Compound & System & Method & Remark & log10 k_des(200 °C) in s⁻¹ & log10 k_des(300 °C) in s⁻¹ & log10 k_des(400 °C) in s⁻¹ \\
\hline
SiO adsorption on Si-terminated MnP-type RhSi(011), axes ordered b < a < c & - & detailed balance with unit sticking on rev-vdW-DF2 & this method missed its lab check on binding energies & -14.5 & -9.1 & -5.3 \\
adsorbed Si2H6 on Ni–Si-terminated NiSi(010) (lattice constants ordered b < a < c) & - & detailed balance with unit sticking on rev-vdW-DF2 & this method missed its lab check on binding energies & 6.5 & 8.2 & 9.4 \\
SiH3N(C(CH3)(NCH(CH3)2))(CH(CH3)2) adsorbed on the Si termination of NiSi2(111) & - & detailed balance with unit sticking on rev-vdW-DF2 & this method missed its lab check on binding energies & 11.9 & 13.0 & 13.7 \\
Ru(10-11) with adsorbed Al(CH3)3 & - & detailed balance with unit sticking on RPBE//rev-vdW-DF2 & the same calculation in rev-vdW-DF2 missed its lab check on binding energies; some starts fell apart, so it may be short-lived & 7.3 & 9.1 & 10.4 \\
SiI3N(CH3)2 adsorbed on Mo/Si-terminated tetragonal MoSi2(110) & - & detailed balance with unit sticking on RPBE//rev-vdW-DF2 & the same calculation in rev-vdW-DF2 missed its lab check on binding energies & 7.6 & 9.4 & 10.6 \\
Rh(111) with adsorbed Al(CH3)2F & - & detailed balance with unit sticking on rev-vdW-DF2 & this method missed its lab check on binding energies; some starts fell apart, so it may be short-lived & -2.5 & 0.9 & 3.3 \\
Si(CH3)3(OC(CH3)(CHC(CH3)(O))) on a (111)-oriented copper surface & - & detailed balance with unit sticking on optB88-vdW//rev-vdW-DF2 & the same calculation in rev-vdW-DF2 missed its lab check on binding energies & 6.1 & 8.3 & 9.8 \\
HBr adsorbed on Si-terminated Mo3Si(110) & - & detailed balance with unit sticking on rev-vdW-DF2 & this method missed its lab check on binding energies; some starts fell apart, so it may be short-lived & 11.2 & 11.7 & 12.1 \\
MoI3 adsorbed on Mo(321) & - & detailed balance with unit sticking on optB88-vdW//rev-vdW-DF2 & the same calculation in rev-vdW-DF2 missed its lab check on binding energies; a bond is so stretched that an adsorbate may be little more than its pieces; some starts fell apart, so it may be short-lived & -67.2 & -52.4 & -41.9 \\
HI adsorbed on Si-terminated Mo5Si3(110) & - & detailed balance with unit sticking on r2SCAN+rVV10//rev-vdW-DF2 & the same calculation in rev-vdW-DF2 missed its lab check on binding energies; some starts fell apart, so it may be short-lived & 9.7 & 10.6 & 11.3 \\
H2/TiSi(210) (Si termination, lattice parameters b < c < a) & - & detailed balance with unit sticking on rev-vdW-DF2 & this method missed its lab check on binding energies & 11.3 & 11.9 & 12.2 \\
W(110) with adsorbed HCN & - & detailed balance with unit sticking on RPBE//rev-vdW-DF2 & the same calculation in rev-vdW-DF2 missed its lab check on binding energies & -12.9 & -7.7 & -4.0 \\
Al/Co-terminated CoAl(110) with adsorbed AlH2(CH2CHCH2) & - & detailed balance with unit sticking on rev-vdW-DF2 & this method missed its lab check on binding energies; some starts fell apart, so it may be short-lived & -20.9 & -14.4 & -9.9 \\
HCHO adsorbed on Si-terminated TaSi2(10-12) & - & detailed balance with unit sticking on r2SCAN+rVV10//rev-vdW-DF2 & the same calculation in rev-vdW-DF2 missed its lab check on binding energies; the surface itself rearranges & -4.8 & -0.9 & 1.8 \\
NH3 adsorbed at the Ni-terminated (100) face of δ-Ni2Si, with axes b < a < c & - & detailed balance with unit sticking on optB88-vdW//rev-vdW-DF2 & the same calculation in rev-vdW-DF2 missed its lab check on binding energies & 3.3 & 5.3 & 6.7 \\
CH3CHCHC(CH3)O adsorbed on Si-terminated CoSi2(111) & - & detailed balance with unit sticking on optB88-vdW//rev-vdW-DF2 & the same calculation in rev-vdW-DF2 missed its lab check on binding energies & 3.0 & 5.8 & 7.8 \\
Cl atom adsorbed on the Al-terminated RuAl(100) surface & - & detailed balance with unit sticking on RPBE//rev-vdW-DF2 & the same calculation in rev-vdW-DF2 missed its lab check on binding energies & -27.4 & -20.2 & -15.2 \\
TiBr3 adsorbed on Al-terminated Al3Ti(110) & - & detailed balance with unit sticking on r2SCAN+rVV10//rev-vdW-DF2 & the same calculation in rev-vdW-DF2 missed its lab check on binding energies; may include the slab's own magnetism; the program warned about an electronic state & -11.1 & -6.1 & -2.6 \\
CH2CCCCH2 on the Ru/Si-terminated CsCl-type RuSi(110) surface & - & detailed balance with unit sticking on r2SCAN+rVV10//rev-vdW-DF2 & the same calculation in rev-vdW-DF2 missed its lab check on binding energies & -9.6 & -4.6 & -1.1 \\
surface-bound CH3I on silicon-terminated NbSi2(10-12) & - & detailed balance with unit sticking on optB88-vdW//rev-vdW-DF2 & the same calculation in rev-vdW-DF2 missed its lab check on binding energies & 8.5 & 9.6 & 10.3 \\
AlH2Cl on Al-terminated θ-CuAl2(001) & - & detailed balance with unit sticking on optB88-vdW//rev-vdW-DF2 & the same calculation in rev-vdW-DF2 missed its lab check on binding energies & -0.8 & 2.3 & 4.4 \\
SiBr3N(CH3)2 on the Si-terminated C49-TiSi2(021) surface (a < c < b) & - & detailed balance with unit sticking on optB88-vdW//rev-vdW-DF2 & the same calculation in rev-vdW-DF2 missed its lab check on binding energies & 9.7 & 11.2 & 12.1 \\
zinc adatom on the (111) surface of nickel & - & detailed balance with unit sticking on rev-vdW-DF2 & this method missed its lab check on binding energies & -1.9 & 0.8 & 2.7 \\
surface-bound TaF4 on aluminum-terminated Al3Ta(110) & - & detailed balance with unit sticking on rev-vdW-DF2 & this method missed its lab check on binding energies & -14.2 & -8.6 & -4.7 \\
Al(N(CH3)2)2(acac) adsorbed on Al/Ni-terminated NiAl(110) & acac: acetylacetonate & detailed balance with unit sticking on optB88-vdW//rev-vdW-DF2 & the same calculation in rev-vdW-DF2 missed its lab check on binding energies & -2.3 & 1.6 & 4.4 \\
Al/Ir-terminated IrAl(110) with adsorbed AlH2(CH2CHCH2) & - & detailed balance with unit sticking on rev-vdW-DF2 & this method missed its lab check on binding energies; a bond is so stretched that an adsorbate may be little more than its pieces & -21.6 & -14.9 & -10.2 \\
HF adsorbed on Pt(111) & - & detailed balance with unit sticking on r2SCAN+rVV10//rev-vdW-DF2 & the same calculation in rev-vdW-DF2 missed its lab check on binding energies & 10.7 & 11.0 & 11.2 \\
Al/Sc-terminated Al3Sc(111) with adsorbed N(CH3)3 & - & detailed balance with unit sticking on rev-vdW-DF2 & this method missed its lab check on binding energies & 6.6 & 8.3 & 9.4 \\
CH3C(CH2)CH3 adsorbed on (10-11)-oriented ε-TaN terminated by nitrogen atoms & - & detailed balance with unit sticking on rev-vdW-DF2 & this method missed its lab check on binding energies & -2.0 & 1.5 & 3.9 \\
C2H6 adsorbed on Si-terminated IrSi(011) (axes b < a < c) & - & detailed balance with unit sticking on rev-vdW-DF2 & this method missed its lab check on binding energies & 11.6 & 11.9 & 12.0 \\
Al(CH3)Br2 adsorbed on Al-terminated γ-TiAl(110) & - & detailed balance with unit sticking on optB88-vdW//rev-vdW-DF2 & the same calculation in rev-vdW-DF2 missed its lab check on binding energies; some starts fell apart, so it may be short-lived & -1.1 & 2.0 & 4.2 \\
cyclo[CH2CH2CH2CH2CH2CH2CHCH] adsorbed on Si-terminated PtSi(011) (axes b < a < c) & - & detailed balance with unit sticking on RPBE//rev-vdW-DF2 & the same calculation in rev-vdW-DF2 missed its lab check on binding energies & 9.4 & 11.0 & 12.1 \\